Mn₂NaAsTe (P4mm, No. 99) | HSE06 hybrid DFT | formation energy: -0.69 eV/atom
Co₂MnTiC (P4/mmm, No. 123) | r2SCAN meta-GGA | volume: 11.4 Å³/atom